Computed values

Q: What does LC-ωPBE-D3(BJ)/SMD//B3LYP-D4 give for the cleavage of the Ge–O bond by H3PO4 in water for the Ge(SiH3)3-OH cluster model of SiGe (3 additional explicit water molecules, 1 M etchant, direct pathway without adduct formation) (remark: this method missed its lab check)?
A: The overall free-energy barrier ΔG‡ (25 °C, largest climb from the reactants or any earlier minimum) is 45.9 kJ mol⁻¹ and the log10 of the Eyring rate constant per bond (s⁻¹) at 25 °C and 1 M etchant is 4.7.

Q: What does ωB97M-V/SMD//B3LYP-D4 give for water-induced Si–O bond rupture in a low-κ organosilicate modeled as a Si(CH3)2(OH)-OH cluster in aqueous solution (extra explicit H2O: 3, medium: pure water, mechanism: direct with no adduct, not the lowest path found) (remark: this method missed its lab check)?
A: The overall free-energy barrier ΔG‡ (25 °C, largest climb from the reactants or any earlier minimum) is 137.1 kJ mol⁻¹.

Q: What does PBE0-D3(BJ)/SMD//B3LYP-D4 give for the H3PO4-aided aqueous reaction of water with the SiCN model cluster SiF3-N(CH3)SiH3 that breaks the Si–N bond (explicit solvation by 3 further H2O, 1 mol dm⁻³ etchant, associative mechanism as an alternative to the lowest route found) (remark: this method missed its lab check; rough, as a constrained structure stands in for a saddle; ωB97M-V's Si-N barriers are far below those from measured etch rates)?
A: The overall free-energy barrier ΔG‡ (25 °C, largest climb from the reactants or any earlier minimum) is 48.9 kJ mol⁻¹.

Q: What does r²SCAN-D4/SMD//B3LYP-D4 give for aqueous-phase rupture of the Si–O linkage by H2O, facilitated by H3PO4, in aluminum silicate modeled as the cluster Si(OH)3-OAl(OH)2(H2O) (explicit solvation by 3 further H2O, 1 mol dm⁻³ etchant, associative mechanism as an alternative to the lowest route found) (remark: this method missed its lab check; the metal has fewer neighbors than in many solids, so may react far more easily than its film; the metal may hold too few waters; forms with a further bridge, which can be much lower, were left out)?
A: The overall free-energy barrier ΔG‡ (25 °C, largest climb from the reactants or any earlier minimum) is 89.0 kJ mol⁻¹.

Task: estimate the PBE0-D3(BJ)/SMD//B3LYP-D4 result for H3O⁺-mediated hydrolytic cleavage of the Si-O linkage in Si(OH)3-OSi(CH3)3, a cluster model for a silylated oxide or low-k dielectric film, in water (3 extra explicit H2O, [etchant] = 1 M, associative pathway) (remark: this method missed its lab check; probably too high, as the hydronium must stay beside the bond).
Answer: overall free-energy barrier ΔG‡ (25 °C, largest climb from the reactants or any earlier minimum) 90.7 kJ mol⁻¹ and log10 of the Eyring rate constant per bond (s⁻¹) at 25 °C and 1 M etchant -3.1

Task: estimate the ωB97M-V/C-PCM//B3LYP-D4 result for H2O2/F⁻ oxidation of the Ge-Ge bond in GeH(GeH3)(OH)-GeH3, a cluster model of germanium, in water (cluster + 3 explicit waters, 1 mol dm⁻³ etchant as a preassociated complex, competing non-lowest path, multistep oxidation) (remark: this method missed its lab check; ωB97M-V's barriers for Ge and SiGe are far above those from measured etch rates).
Answer: overall free-energy barrier ΔG‡ (25 °C, largest climb from the reactants or any earlier minimum) 139.9 kJ mol⁻¹

Q: What does LC-ωPBE-D3(BJ)/SMD//B3LYP-D4 give for the HF-assisted H2O2 oxidation of the Si-Si bond of the Si model cluster SiHF2-SiH3 in aqueous solution (multi-step oxidation pathway, 3 extra explicit waters, 1 mol L⁻¹ pre-associated etchant) (remark: this method missed its lab check)?
A: The overall free-energy barrier ΔG‡ (25 °C, largest climb from the reactants or any earlier minimum) is 74.9 kJ mol⁻¹ and the log10(k_Eyring/s⁻¹) per bond at 25 °C with 1 mol/L pre-associated etchant is -0.3.

Q: What does r²SCAN-D4/SMD//B3LYP-D4 give for oxidation of the Si-Si bond of SiH(OH)2-SiH3 (Si cluster model) by H2O2(aq) with F⁻(aq) (multi-step oxidation pathway, 3 extra explicit waters, 1 mol L⁻¹ pre-associated etchant) (remark: this method missed its lab check)?
A: The overall free-energy barrier ΔG‡ (25 °C, largest climb from the reactants or any earlier minimum) is 53.6 kJ mol⁻¹ and the log10(k_Eyring/s⁻¹) per bond at 25 °C with 1 mol/L pre-associated etchant is 3.4.

Task: estimate the ωB97M-V/C-PCM//B3LYP-D4 result for the aqueous cleavage of the Si-Si bond of SiH-Si at a corner of a ten-atom cage cut from silicon and capped with H, as on a (111) face (a cluster model of silicon) by HF with H3O⁺ (3 additional explicit water molecules, 1 M preassociated etchant, direct pathway without adduct formation) (remark: this method missed its lab check).
Answer: overall free-energy barrier ΔG‡ (25 °C, largest climb from the reactants or any earlier minimum) 175.8 kJ mol⁻¹ and log10(k_Eyring/s⁻¹) per bond at 25 °C with 1 mol/L pre-associated etchant -18.0

Task: estimate the ωB97M-V/SMD//B3LYP-D4 result for the aqueous cleavage of the Si-Ge bond of SiH-Ge at a corner of a ten-atom cage cut from silicon and capped with H, as on a (111) face, with Si elsewhere (a cluster model of SiGe) by F⁻ (3 further explicit waters, etchant at 1 mol/L, associative path) (remark: this method missed its lab check; ωB97M-V's barriers for Ge and SiGe are far above those from measured etch rates).
Answer: overall free-energy barrier ΔG‡ (25 °C, largest climb from the reactants or any earlier minimum) 91.8 kJ mol⁻¹, log10 of the Eyring rate constant per bond (s⁻¹) at 25 °C and 1 M etchant -3.3 and log_10 of the per-bond second-order Eyring rate constant (M⁻¹ s⁻¹) at 25 °C in the dilute limit -3.3

Q: What does LC-ωPBE-D3(BJ)/SMD//B3LYP-D4 give for the NH3-assisted H2O2 oxidation of the Si-Si bond of the Si model cluster SiHF2-SiH3 in aqueous solution (cluster + 3 explicit waters, 1 mol dm⁻³ etchant as a preassociated complex, competing non-lowest path, multistep oxidation) (remark: this method missed its lab check)?
A: The overall free-energy barrier ΔG‡ (25 °C, largest climb from the reactants or any earlier minimum) is 49.0 kJ mol⁻¹.

Task: estimate the PBE0-D3(BJ)/SMD//B3LYP-D4 result for the aqueous cleavage of the Si-C bond of Si(OH)2-CH2 in the ring Si(OH)2CH2(SiH2CH2) (a cluster model of SiC or SiCO) by OH⁻ (3 extra explicit H2O, [etchant] = 1 M, associative pathway) (remark: this method missed its lab check).
Answer: overall free-energy barrier ΔG‡ (25 °C, largest climb from the reactants or any earlier minimum) 52.6 kJ mol⁻¹ and log10 of the Eyring rate constant per bond (s⁻¹) at 25 °C and 1 M etchant 3.6

Q: What does PBE0-D3(BJ)/SMD//B3LYP-D4 give for low-k OSG Si-C scission by 2 HF (aqueous, cluster model Si(OH)F2-CH3) (3 more waters included explicitly, 1 mol dm⁻³ etchant with its components already associated, proceeds associatively, not by the lowest path found) (remark: this method missed its lab check)?
A: The overall free-energy barrier ΔG‡ (25 °C, largest climb from the reactants or any earlier minimum) is 146.8 kJ mol⁻¹.

Task: estimate the ωB97M-V/C-PCM//B3LYP-D4 result for the aqueous cleavage of the Si-O bond of SiH(CH3)2-OSiH3 (a cluster model of a silylated oxide or low-k film) by HF (3 further explicit waters, etchant at 1 mol/L, associative path) (remark: this method missed its lab check).
Answer: overall free-energy barrier ΔG‡ (25 °C, largest climb from the reactants or any earlier minimum) 97.1 kJ mol⁻¹ and log10 of the Eyring rate constant per bond (s⁻¹) at 25 °C and 1 M etchant -4.2

Task: estimate the r²SCAN-D4/SMD//B3LYP-D4 result for Si-Si bond cleavage in SiH(SiH3)2-SiH3 (a cluster model of silicon) by HF2⁻ in aqueous solution (explicit solvation by 2 further H2O, 1 mol dm⁻³ etchant, associative mechanism as an alternative to the lowest route found) (remark: this method missed its lab check).
Answer: overall free-energy barrier ΔG‡ (25 °C, largest climb from the reactants or any earlier minimum) 111.0 kJ mol⁻¹

Task: estimate the PBE0-D3(BJ)/SMD//B3LYP-D4 result for aqueous Sn-O scission with HF2⁻ as the etching species (Sn(OH)-OSnOH cluster for SnO) (3 added explicit waters, c(etchant) = 1 mol/L, via initial addition of the new group to the metal) (remark: this method missed its lab check; rough, as its top isn't a saddle; the metal has fewer neighbors than in many solids, so may react far more easily than its film; the metal may hold too few waters; ωB97M-V's barriers on metals are below measured ones; forms with a further bridge, which can be much lower, were left out).
Answer: overall free-energy barrier ΔG‡ (25 °C, largest climb from the reactants or any earlier minimum) 22.6 kJ mol⁻¹ and log10 of the Eyring rate constant per bond (s⁻¹) at 25 °C and 1 M etchant 8.8